{"compound": "oxygen vacancy near the a-HfO2/a-InGa3Zn2O8 interface", "system": "0.7 Å from interface 2 in a-InGa3Zn2O8, coordinated by 1 Ga, 1 Hf and 1 Zn", "method": "TASK", "remark": "one site in one model; shallow levels aren't counted; a lower structure may be missing", "stable charge q between the valence and conduction band edges of a-InGa3Zn2O8 [e]": 2}